Calculated properties

Cr1 Cu5 (space group P4/mmm) by GGA-PBEsol (remark: not the ground state; doubtful) → single-crystal elastic constant C33 253.3 GPa, single-crystal elastic constant C44 101.7 GPa, polycrystalline Poisson's ratio ν (Hill average) 0.341, polycrystalline longitudinal sound velocity 5.498 km s⁻¹, v<sub>t</sub> (polycrystal) 2.700 km s⁻¹, Debye temperature Θ<sub>D</sub> from the average sound velocity 402.6 K
La1 Mg1 Y1 (space group I4mm) by GGA-PBEsol → single-crystal elastic constant C33 41.67 GPa, single-crystal elastic constant C44 38.49 GPa, unscreened plasma energy averaged over polarisation directions 2.842 eV, in-plane Drude plasma frequency 3.114 eV, Drude plasma frequency for light polarized along c 2.200 eV, bulk resistivity × MFP, directional mean 15.96 10⁻¹⁶ Ω m²
Sn2 W1 (space group I4/mcm) by HSE → single-crystal elastic constant C33 327.9 GPa, single-crystal elastic constant C44 91.89 GPa, polycrystalline Poisson's ratio ν (Hill average) 0.215, polycrystalline longitudinal sound velocity 4.966 km s⁻¹, v<sub>t</sub> (polycrystal) 2.992 km s⁻¹, Debye temperature Θ<sub>D</sub> from the average sound velocity 359.5 K
Co3 Ga2 V1 (space group P4/mmm) by SOGGA → single-crystal elastic constant C33 288.9 GPa, single-crystal elastic constant C44 140.0 GPa, polycrystalline Poisson's ratio ν (Hill average) 0.303, polycrystalline longitudinal sound velocity 6.286 km s⁻¹, v<sub>t</sub> (polycrystal) 3.341 km s⁻¹, Debye temperature Θ<sub>D</sub> from the average sound velocity 494.8 K
La2Ag2SiSn (space group P3m1) by GGA-PBEsol → single-crystal elastic constant C33 79.25 GPa, single-crystal elastic constant C44 49.76 GPa, polycrystalline Poisson's ratio ν (Hill average) 0.277, polycrystalline longitudinal sound velocity 4.163 km s⁻¹, v<sub>t</sub> (polycrystal) 2.312 km s⁻¹, Debye temperature Θ<sub>D</sub> from the average sound velocity 265.5 K
Ba1 La1 Pd2 Sb2 (space group P-3m1) by r²SCAN → single-crystal elastic constant C33 88.29 GPa, single-crystal elastic constant C44 27.84 GPa, polycrystalline Poisson's ratio ν (Hill average) 0.334, polycrystalline longitudinal sound velocity 3.743 km s⁻¹, v<sub>t</sub> (polycrystal) 1.867 km s⁻¹, Debye temperature Θ<sub>D</sub> from the average sound velocity 205.6 K
BaNbNO2 (space group P4mm) by GGA-PBEsol → single-crystal elastic constant C33 102.6 GPa, single-crystal elastic constant C44 82.91 GPa, polycrystalline Poisson's ratio ν (Hill average) 0.240, polycrystalline longitudinal sound velocity 5.862 km s⁻¹, v<sub>t</sub> (polycrystal) 3.427 km s⁻¹, Debye temperature Θ<sub>D</sub> from the average sound velocity 467.8 K
Au2 I1 Na3 (space group P4/mmm) by GGA-PBEsol → single-crystal elastic constant C33 41.02 GPa, single-crystal elastic constant C44 8.42 GPa, polycrystalline Poisson's ratio ν (Hill average) 0.297, polycrystalline longitudinal sound velocity 2.435 km s⁻¹, v<sub>t</sub> (polycrystal) 1.309 km s⁻¹, Debye temperature Θ<sub>D</sub> from the average sound velocity 150.2 K